[r2SCAN+rVV10] SrAl2Cl8 (strontium tetrachloroaluminate) in P2/c: elastic modulus c44 = 9.2 GPa, elastic modulus c55 = 5.2 GPa, elastic modulus c66 = 2.4 GPa, elastic modulus c15 = 1.6 GPa, elastic modulus c25 = 1.1 GPa, elastic modulus c35 = -1.9 GPa